Simulation summary

Task: estimate the r2SCAN+rVV10 result for initially clean Au(111) after adsorption of 6.9 O atoms per nm² (0.87 nm^2 surface supercell) (remark: a rebuilt layer, which a real surface needn't reach; from a provisional projection).
Answer: ICOHP prior to modification, averaged over the intact Au–Au back bonds of a lifted surface Au that ends up bound to 4 added O -0.74 eV and average ICOHP per intact back bond to Au on the modified surface (raised surface Au coordinated by 4 added O) -0.06 eV